{"formula": "P_C–H complex near the SiO2/4H-SiC(11-20) interface", "case": "2.1 Å deep in the 4H-SiC, measured from interface 1", "xc": "r²SCAN", "remark": "one site in one model; shallow levels aren't counted; includes a wider rearrangement of the stack", "stable charge state at the VBM of 4H-SiC [e]": 2, "stable charge state at the CBM of 4H-SiC [e]": 0.00}